{"compound": "a single Pt adatom on Ir(111) under 1.5% of biaxial compression", "method": "r²SCAN+rVV10", "shortest interatomic distance to Ir at the equilibrium adsorption site (lowest in energy) [Å]": 2.56, "had at the global-minimum site (zero at the clean surface's outermost atom) [Å]": 2.06, "q_Bader at the most stable adsorption site [e]": -0.14, "magnitude of the adatom's Hirshfeld magnetic moment (spin only) at the lowest-energy site [Bohr magnetons]": 0.00, "energy of the hcp hollow relative to the fcc hollow [eV]": 0.084}